{"formula": "low-density non-crystalline InGaZnO4 (mass density 5.24 g/cm³)", "case": "O atom (bonded to 2 In and 2 Zn; 2.97 Å from the defect) at an O vacancy holding one H (charge +1; as H on metal; the missing O was bonded to 2 In and 1 Ga; nearest metals In at 2.0 Å, Ga at 2.0 Å, In at 2.1 Å, Ga at 3.0 Å and In at 3.5 Å)", "xc": "HSE06 on r²SCAN geometries", "remark": "such values missed their lab check; a learned potential made the glass", "oxygen-17 quadrupolar coupling C_Q [MHz]": 3.03}